DFT-r2SCAN run on ZrY4N5 (I4/m, No. 87) (remark: 100% if the elements aren't told apart) finished: percentage area of the main crystallographic form in the equilibrium habit = 66 %